Calculated properties

[EAM (force field)] orthorhombic Co3AgCu4 (Pmm2): G_Hill = 38.93 GPa, VRH Young's modulus = 105.8 GPa, polycrystalline Poisson's ratio ν (Hill average) = 0.359, aggregate compressional wave velocity V_P = 4.439 km s⁻¹, transverse acoustic velocity v_T in polycrystalline form = 2.079 km s⁻¹, Debye temperature from elastic constants = 300.9 K
[SevenNet-l3i5 (machine-learned potential)] NdNi4Sn (Cmmm): G_Hill = 50.83 GPa, VRH Young's modulus = 134.6 GPa, polycrystalline Poisson's ratio ν (Hill average) = 0.324, aggregate compressional wave velocity V_P = 4.748 km s⁻¹, transverse acoustic velocity v_T in polycrystalline form = 2.422 km s⁻¹, Debye temperature from elastic constants = 321.3 K